Simulation summary

1. La4Ti4SiGeO18 [Cm]: vdW-DF-cx (remark: doubtful: it includes the strain energy of another functional's geometry) formation enthalpy -3.29 eV/atom
2. Cr2Sn [I4/mmm]: PET-OMat-S (machine-learned potential) lowest Γ-point phonon frequency excluding acoustic modes (imaginary reported as negative) 160.6 1/cm
3. Re2S2TeSe [Imm2]: LAK formation enthalpy -0.46 eV/atom
4. Ga3BSb4 [P-4m2]: r²SCAN V/N 25.9 Å³/atom
5. Rb3Bi3Te2SSe3 [Cm]: PBEsol+D3 calculated energy band gap 0.96 eV
6. rock-salt calcium monotelluride [Fm-3m], biaxially strained by -3.6% in the (001) plane: GGA-PBEsol crystallographic density Dx 4.743 g cm⁻³, mean nearest-neighbour distance 3.036 Å, minimum first-shell distance around Te 3.036 Å, maximum first-shell bond length around tellurium 3.184 Å, strain perpendicular to the (001) plane 1.077 % [observed: unstrained CaTe (B1, Fm-3m): density 4.33 g/cm³]
7. NbMo4Pt2Cu [P-4m2]: MACE-MPA-0 (machine-learned potential) c44 31.95 GPa, ν_VRH 0.395, polycrystalline P-wave velocity 4.889 km s⁻¹, vt (polycrystal) 2.039 km s⁻¹, Debye temperature ΘD from the average sound velocity 274.2 K
8. chalcopyrite MgSiN2 [I-42d]: r²SCAN V/N 10.5 Å³/atom